bare C54-TiSi2(001), C atom (bonded to O and Co; one of 2 alike) of intact adsorbed dicobalt hexacarbonyl tert-butylacetylene, coverage 0.64 per nm² by r2SCAN ΔSCF on r2SCAN+rVV10 geometries (remark: its lab check passed, but had no case like this; the thin slab distorts; the surface is metastable, as it has a lower form; partly dissociated, with a bond stretched by over 18%) => C 1s binding energy (referenced to the Fermi level, calibrated to one measured line) 286.17 eV
bare Co(0001), C atom (bonded to 2 H and 2 C; one of 2 alike) of intact adsorbed (benzene)(1,3-cyclohexadiene)ruthenium, coverage 1.19 per nm² by r2SCAN ΔSCF on r2SCAN+rVV10 geometries (remark: its lab check passed, but had no case like this; partly dissociated, with a bond stretched by over 18%; the hole is probably overscreened in this small cell; a charge-transfer final state, so the main line may lie higher) => C 1s binding energy (referenced to the Fermi level, calibrated to one measured line) 284.79 eV
(101)-oriented α-cristobalite SiO2 with a single-silanol surface concentration of 4.9 × 10¹⁴ cm⁻², C atom (in C6H18N3V; bonded to 3 H and N; one of 6 alike) of the adsorbed product of the step O-H* + V(NMe2)4 → O-V(NMe2)3* + HNMe2, adsorbate coverage of 0.61 per nm² by PBEsol ΔSCF on r2SCAN+rVV10 geometries (remark: its lab check passed, but had no case like this; the product may have lower forms) => binding energy E_b of the carbon 1s level with respect to the vacuum level of the surface without adsorbates (calibrated to one measured line) 290.90 eV
bare Rh(111), C atom (in C2H5; bonded to 3 H and C; one of 2 alike) of the adsorbed product of the step ZnEt* → Zn* + Et* (earlier: ZnEt2 dissociates at its bond to Et), coverage 1.01 per nm² by r2SCAN ΔSCF on r2SCAN+rVV10 geometries (remark: its lab check passed, but had no case like this; the product may have lower forms) => C 1s binding energy (referenced to the Fermi level, calibrated to one measured line) 283.87 eV
bare diamond(100), with symmetric dimers (2×1), C atom (in C4H12NSi; bonded to 3 H and Si; one of 2 alike) of reacted SiMe3(NMe2) (split into C4H12NSi (on C) and CH3 (on C)), coverage 0.99 per nm² by r2SCAN ΔSCF on r2SCAN+rVV10 geometries (remark: its lab check passed, but had no case like this; other products may be lower) => binding energy E_b of the carbon 1s level with respect to the vacuum level of the surface without adsorbates (calibrated to one measured line) 289.81 eV, ΔBE(C 1s) vs. the substrate peak -1.15 eV, initial-state contribution to the C 1s core-level shift relative to the substrate peak -2.06 eV, final-state component of the C 1s CLS (referenced to the substrate line) 0.91 eV
bare W(110), C atom (bonded to O and Co, and to 3 W of the surface; one of 2 alike) of intact adsorbed CoCp(CO)2, coverage 0.88 per nm² by r2SCAN ΔSCF on r2SCAN+rVV10 geometries (remark: its lab check passed, but had no case like this; at best metastable, as a reacted form is lower) => C 1s binding energy (referenced to the Fermi level, calibrated to one measured line) 284.55 eV
bare Mo(110), C atom (bonded to O and 3 C; C-O 1.42 Å, C-C 1.53 Å) of intact adsorbed Hf(OtBu)4, coverage 0.65 per nm² by PBEsol ΔSCF on r2SCAN+rVV10 geometries (remark: its lab check passed, but had no case like this; the hole is probably overscreened in this small cell; a charge-transfer final state, so the main line may lie higher) => C 1s binding energy (referenced to the Fermi level, calibrated to one measured line) 286.92 eV
NH2/H-terminated Si(100)-(2×1) (one of each per dimer, all NH2 on the same side of the dimer row), C atom (in C5H2F6O2; bonded to H and 2 C) of reacted hexafluoroacetylacetone (enol) (inserted into a surface Si-Si bond), adsorbate coverage of 0.85 per nm² by r2SCAN ΔSCF on r2SCAN+rVV10 geometries (remark: its lab check passed, but had no case like this; other products may be lower) => binding energy E_b of the carbon 1s level with respect to the vacuum level of the surface without adsorbates (calibrated to one measured line) 289.11 eV
pristine (101) facet of anatase TiO2, C atom (bonded to 3 H and C) of intact adsorbed BuSH, adsorbate coverage of 0.86 per nm² by HSE06 ΔSCF on r2SCAN+rVV10 geometries (remark: its lab check passed, but had no case like this) => binding energy E_b of the carbon 1s level with respect to the vacuum level of the surface without adsorbates (calibrated to one measured line) 290.15 eV
amorphous Al2O3 with 7.2 OH groups/nm², C atom (in a molecule with no bond to the surface; bonded to 3 C and Ru; one of 3 alike) of intact adsorbed (2,4-dimethylpentadienyl)(ethylcyclopentadienyl)ruthenium, adsorbate coverage of 0.90 per nm² by PBEsol ΔSCF on r2SCAN+rVV10 geometries (remark: its lab check passed, but had no case like this; one small patch, and a learned potential made the glass; the surface is metastable, as it has a lower form) => binding energy E_b of the carbon 1s level with respect to the vacuum level of the surface without adsorbates (calibrated to one measured line) 289.96 eV
bare GaN(10-10), C atom (bonded to O and Mo, and to N of the surface) of intact adsorbed Mo(CO)6, coverage 1.01 per nm² by PBEsol ΔSCF on r2SCAN+rVV10 geometries (remark: its lab check passed, but had no case like this; less sure, as electrons probably drifted into a level that the hole pulls down) => binding energy E_b of the carbon 1s level with respect to the vacuum level of the surface without adsorbates (calibrated to one measured line) 291.78 eV
clean (100)-oriented TiN surface, C atom (in C2H6N; bonded to 3 H and N; one of 2 alike) of the adsorbed product of the step ZrCp(NMe2)3 → Zr(C5H5)(NMe2)2* + NMe2*, adsorbate coverage of 0.86 per nm² by r2SCAN ΔSCF on r2SCAN+rVV10 geometries (remark: its lab check passed, but had no case like this; the program warned about the relaxation's electronic state; the product may have lower forms; the hole is probably overscreened in this small cell) => C 1s binding energy (referenced to the Fermi level, calibrated to one measured line) 286.21 eV
Ge(100)-(2×1), with one OH and one H on each dimer, and every OH on the same side of the row, C atom (in C5H2F6O2; bonded to H and 2 C) of reacted hexafluoroacetylacetone (enol) (turned into C5H3F6O3 (with OH from the slab, on Ge)), coverage 0.78 per nm² by r2SCAN ΔSCF on r2SCAN+rVV10 geometries (remark: its lab check passed, but had no case like this; other products may be lower) => binding energy E_b of the carbon 1s level with respect to the vacuum level of the surface without adsorbates (calibrated to one measured line) 289.48 eV
clean (111)-oriented Cu2O surface, C atom (in C2F3O2; bonded to 2 O and C) of reacted CF3COOH (split into C2F3O2 (on Cu) and H (on O)), adsorbate coverage of 0.81 per nm² by HSE06 ΔSCF on r2SCAN+rVV10 geometries (remark: its lab check passed, but had no case like this; another termination may be more stable; the surface is metastable, as it has a lower form; includes a rearrangement of the slab; other products may be lower; less sure, as electrons probably drifted into a level that the hole pulls down) => binding energy E_b of the carbon 1s level with respect to the vacuum level of the surface without adsorbates (calibrated to one measured line) 293.61 eV
hydroxylated (0001) slab of wurtzite ZnO (bridging OH: 5.6 nm⁻²), C atom (in C9H17N2Zr; bonded to H, 2 C and Zr; one of 5 alike) of the adsorbed product of the step O-H* + ZrCp(NMe2)3 → O-Zr(C5H5)(NMe2)2* + HNMe2, adsorbate coverage of 0.92 per nm² by r2SCAN ΔSCF on r2SCAN+rVV10 geometries (remark: its lab check passed, but had no case like this; the slab has an unscreened polarization field; the slab's own field lowers the top's lines by roughly 0.2 eV against the substrate's; the product may have lower forms) => binding energy E_b of the carbon 1s level with respect to the vacuum level of the surface without adsorbates (calibrated to one measured line) 287.68 eV
adsorbate-free Cu(111), C atom (bonded to 3 F and I) of intact adsorbed CF3I, adsorbate coverage of 1.14 per nm² by PBEsol ΔSCF on r2SCAN+rVV10 geometries (remark: its lab check passed, but had no case like this) => C 1s binding energy (referenced to the Fermi level, calibrated to one measured line) 289.62 eV
amorphous Ta2O5 with 4.7 OH groups/nm², C atom (in C8H19N2Ta; bonded to N and 3 C) of the adsorbed product of the step O-H* + O-Ta(NtBu)(NEt2)2* → (O)2Ta(NtBu)(NEt2)* + HNEt2 (earlier: Ta(NtBu)(NEt2)3 binds at O-H and loses NEt2 as HNEt2), adsorbate coverage of 0.79 per nm² by PBEsol ΔSCF on r2SCAN+rVV10 geometries (remark: its lab check passed, but had no case like this; one small patch, and a learned potential made the glass; the surface is metastable, as it has a lower form; the product may have lower forms) => binding energy E_b of the carbon 1s level with respect to the vacuum level of the surface without adsorbates (calibrated to one measured line) 290.24 eV
distorted, bare (100) slab of cubic TaN, C atom (bonded to 3 C) of intact adsorbed Ru(EtCp)2, adsorbate coverage of 0.65 per nm² by RPBE ΔSCF on r2SCAN+rVV10 geometries (remark: its lab check passed, but had no case like this; the thin slab distorts; the surface is metastable, as it has a lower form; a lower magnetic state wasn't used; partly dissociated, with a bond stretched by over 18%; the slab is probably too thin, so it may be 0.4 eV off; a bond of the surface opens) => C 1s binding energy (referenced to the Fermi level, calibrated to one measured line) 284.13 eV
Ir(111), with a quarter layer of O in fcc hollows (2×2), C atom (bonded to 3 H and C) of intact adsorbed EtCOOH, coverage 0.98 per nm² by PBEsol ΔSCF on r2SCAN+rVV10 geometries (remark: its lab check passed, but had no case like this; at best metastable, as a reacted form is lower; the hole is probably overscreened in this small cell) => C 1s binding energy (referenced to the Fermi level, calibrated to one measured line) 284.76 eV
bare β-Si3N4(0001), C atom (bonded to 2 H and C, and to N of the surface) of intact adsorbed C2H4, coverage 0.67 per nm² by PBEsol ΔSCF on r2SCAN+rVV10 geometries (remark: its lab check passed, but had no case like this; the surface is metastable, as it has a lower form) => binding energy E_b of the carbon 1s level with respect to the vacuum level of the surface without adsorbates (calibrated to one measured line) 291.43 eV
bare GaAs(110), C atom (in C4H10Ga; bonded to 2 H, C and Ga; one of 2 alike) of reacted GaEt3 (split into C4H10Ga (on As) and C2H5 (on Ga)), coverage 0.74 per nm² by HSE06 ΔSCF on r2SCAN+rVV10 geometries (remark: its lab check passed, but had no case like this; other products may be lower) => binding energy E_b of the carbon 1s level with respect to the vacuum level of the surface without adsorbates (calibrated to one measured line) 288.83 eV
clean (110)-oriented InP surface, C atom (bonded to H, 2 C and Hf; one of 5 alike) of intact adsorbed HfCp(NMe2)3, adsorbate coverage of 0.68 per nm² by HSE06 ΔSCF on r2SCAN+rVV10 geometries (remark: its lab check passed, but had no case like this) => binding energy E_b of the carbon 1s level with respect to the vacuum level of the surface without adsorbates (calibrated to one measured line) 290.18 eV
hydroxylated monoclinic HfO2(-111), with 2.3 terminal OH and 2.3 bridging OH per nm², C atom (in C16H41HfN4; bonded to 3 H and C; one of 8 alike) of reacted Hf(NEt2)4 (turned into C16H41HfN4 (with H from the slab, on O)), coverage 0.57 per nm² by HSE06 ΔSCF on r2SCAN+rVV10 geometries (remark: its lab check passed, but had no case like this; other products may be lower) => binding energy E_b of the carbon 1s level with respect to the vacuum level of the surface without adsorbates (calibrated to one measured line) 289.37 eV
pristine (010) facet of Pnma NiSi (smallest lattice constant b), C atom (in C3H9Si; bonded to 3 H and Si; one of 3 alike) of reacted SiMe3(NHSiMe3) (split into C3H9Si (on Si) and C3H10NSi (on Si)), adsorbate coverage of 0.44 per nm² by RPBE ΔSCF on r2SCAN+rVV10 geometries (remark: its lab check passed, but had no case like this; the thin slab distorts; the surface is metastable, as it has a lower form; other products may be lower) => C 1s binding energy (referenced to the Fermi level, calibrated to one measured line) 284.00 eV
bare Pd(111), C atom (bonded to H, 2 C and Ru; C-C 1.44 to 1.48 Å, C-Ru 2.14 Å; one of 2 alike) of intact adsorbed Ru(EtCp)2, coverage 0.95 per nm² by RPBE ΔSCF on r2SCAN+rVV10 geometries (remark: its lab check passed, but had no case like this; partly dissociated, with a bond stretched by over 18%) => C 1s binding energy (referenced to the Fermi level, calibrated to one measured line) 283.94 eV